Within r2SCAN, Ca₃InAl (Cmcm, No. 63) is found to have an interband ε2 (3 eV) of 6.4 and an interband ε2 (5 eV) of 3.4.

ordered Rb₀.₅Li₀.₅CeS₂ (Cmcm, No. 63) was studied in r2SCAN+rVV10, where its volume equals 26.2 Å³ per atom.

Within r2SCAN, Sr₂Cu₂Ga₃ (C2/m, No. 12) is found to have a volume of 23.2 Å³ per atom.

Within r2SCAN+rVV10, C₂₂H₃₂Cl₂Cu₂N₆O₁₀ (P1̄, No. 2) is found to have a hole mass (at 3° from b) of 22 m_e.

Nb₃CP (Cmcm, No. 63) was studied in r2SCAN, where its volume equals 14.1 Å³ per atom.

La₂ScRh₄Sb₃ (P4̄m2, No. 115) was studied in r2SCAN, where its electrons per atom (filled shells, La 5d) equals 2.1, its band centre from the Fermi level (filled shells, La 5d) equals -2.40 eV, its electrons per atom (filled shells, La 4f) equals 0.2, its band centre from the Fermi level (filled shells, La 4f) equals -1.83 eV, its electrons per atom (filled shells, Sc 3d) equals 1.8 and its band centre from the Fermi level (filled shells, Sc 3d) equals -2.26 eV.

Within r2SCAN, Y₂AgC (P2₁/m, No. 11) is found to have a nearest neighbours (Y–C) of 2.48 Å and a nearest neighbours (Y–Ag) of 3.04 Å.

Rb₂PbHg₂Se₄ (C2/m, No. 12) was studied in HSE06, where its calculated least direct gap equals 2.07 eV, its calculated band gap with spin-orbit coupling equals 1.49 eV and its calculated least direct gap with spin-orbit coupling equals 1.96 eV.